{"formula": "monoclinic AlLi5Te4", "sg": "P21/m", "xc": "PBE+D3", "magnetic moment [μB/atom]": 0.0}